First-principles data

Q: What does MACE-MPA-0 (machine-learned potential) give for FePt₄ (I4/m)?
A: The G_Hill is 85.15 GPa, the Hill Young's modulus EH is 228.6 GPa, the elastic tensor component C11 is 337.0 GPa, the elastic tensor component C12 is 180.2 GPa, the elastic tensor component C13 is 206.7 GPa and the elastic tensor component C33 is 313.8 GPa.

Task: estimate the DFT-r2SCAN result for arsenic at the selenium position in a sheet of ScSbSeTe₂ (1 in every 4 substituted).
Answer: cell parameter a 4.063 Å, lattice parameter b 7.336 Å, vertical height h between the lowest and highest atoms 6.881 Å, average bond length at the dopant site (3 nearest neighbors) 2.765 Å and ΔA_atom/A_atom -1.530 %

Task: estimate the DFT-r2SCAN result for Y6C2NTe3 (C2/m).
Answer: cell parameter a 6.621 Å, lattice parameter b 11.46 Å, c-axis lattice parameter 7.271 Å, ρ_calc 6.026 g cm⁻³, mean nearest-neighbor separation 2.693 Å and β angle of the conventional unit cell 107.7 °

Task: estimate the DFT-r2SCAN result for a neutral Te-on-Mn antisite (next to 6 Te and 1 Ti) in Mn2TiCrTe6 (R3) (30-atom cell).
Answer: average outward breathing displacement of the defect's nearest neighbours 0.176 Å and maximum change in position of a host atom 0.281 Å

Q: What does r²SCAN+SOC give for the (001) face of La₃IrPt (C2/m) (9.4 Å thick film) (remark: doubtful: it includes the strain energy of another functional's geometry)?
A: The specific surface energy is 0.54 J/m².

Task: estimate the DFT-HSE06 result for La₄SbTe₂S (P2/m).
Answer: calculated bandgap 0.00 eV

Q: What does DFT-PBEsol give for a neutral argon interstitial in MgZr₂Al (P4/mmm) (36-site supercell)?
A: The density of electronic states g(E) within roughly 0.4 eV on either side of the Fermi level is 0.733 states/eV per atom.

Q: What does B3PW91 give for Zn₂Si₂PAs₃ (C2)?
A: The calculated largest eigenvalue gap in the neighborhood of the Fermi level is 2.196 eV and the calculated energy gap between occupied and unoccupied states is 2.196 eV.

Q: What does DFT-PBEsol give for Pt substituting for Pd (4-fold site) in Ba2YPd3Sb4 (C222) (1 in 9)?
A: The density of electronic states g(E) within roughly 0.4 eV on either side of the Fermi level is 0.375 states/eV per atom.

Task: estimate the DFT-HSE06 result for the (010) face of TiVO₄ (Pmc2₁) (8.7 Å thick film).
Answer: magnetization M 0.17 Bohr magnetons per atom

Task: estimate the DFT-HSE06 result for the (010) face of GaO (Immm) (9.9 Å thick film).
Answer: specific surface energy 0.50 J/m²

Task: estimate the DFT-r2SCAN result for the (112̄0) face of WAlN₂ (P3m1) (6.0 Å thick film).
Answer: CBM depth below vacuum 3.67 eV

Q: What does DFT-PBEsol give for the neutral oxygen vacancy (site 2 of 6) in La₃LuO₆ (Pm) (30-atom cell, μi = μi(pure element))?
A: The formation enthalpy is 6.71 eV.

Q: What does WC give for ZrCoHg (P6̄2m)?
A: The calculated bandgap is 0.00 eV.

Q: What does DFT-r2SCAN give for cadmium at the silver position in Pd₅Au₂Ag (Pbam) (1 in every 4 substituted)?
A: The density of electronic states g(E) within roughly 0.4 eV on either side of the Fermi level is 0.946 states/eV per atom.

Task: estimate the DFT-PBEsol result for the (001) face of Au₃Ag₂In₂ (C2/m) (12.9 Å thick film).
Answer: mean nearest-neighbor separation 2.804 Å, film thickness measured between the outermost atomic centers 11.93 Å and shortest nearest-neighbor distance 2.784 Å

Task: estimate the vdW-DF-cx result for a slab model of the (001) surface of Pd₆NiAl₂ (~12 Å thick ({110} of the parent tetragonal lattice)).
Answer: vacuum work function 4.80 eV

Q: What does DFT-HSE06 give for the (001) face of ScPdIn₂ (Cmcm) (14.5 Å thick film)?
A: The vacuum work function is 4.00 eV.

Task: estimate the DFT (LDA) result for the neutral selenium vacancy (site 3 of 4) in Ga₃AlSe₄ (P6₃mc) (48-atom cell, μi = μi(pure element)) (remark: doubtful: it includes the strain energy of another functional's geometry).
Answer: formation enthalpy 2.95 eV

Q: What does DFT-PBEsol give for CaO₄ (P2/m) (remark: without LO-TO splitting)?
A: The highest phonon wavenumber at q = 0 (without LO–TO splitting) is 1434 cm-1.

Task: estimate the HSE12s result for ScCoTiSi₂ (C2/m).
Answer: density of electronic states g(E) within roughly 0.4 eV on either side of the Fermi level 0.317 states/eV per atom

Q: What does DFT-PBEsol give for MgY₂GeO₆ (R3̄) (remark: doubtful)?
A: The direction-averaged hole mass mh (harmonic mean) is 1.114 mₑ.

Q: What does MGGAC give for the (100) surface of Al2TeSe4 (I4/m) (11.2 Å film)?
A: The IP is 6.50 eV.

Task: estimate the DFT-HSE06 result for a neutral germanium antisite on the silver site (10-fold site) in Ag₅Ge₂O₆ (P3̄1m) (39-atom cell, μi = μi(pure element)) (remark: doubtful: it includes the strain energy of another functional's geometry).
Answer: formation enthalpy -0.55 eV